gallium substituting for hafnium near the interface of amorphous HfO₂ on amorphous InGa₃Zn₂O₈, 1.9 Å into the amorphous HfO2 from interface 1, at a site bonded to 6 O, Fermi level at the VBM of amorphous InGa3Zn2O8, against α-Ga and hcp Hf by hybrid DFT (HSE06) (remark: one site in one model; a hybrid's energy for a metal is a doubtful reference; not checked against measurements) → defect formation energy E_f for q = 0 6.95 eV, defect formation energy E_f for q = -1 8.47 eV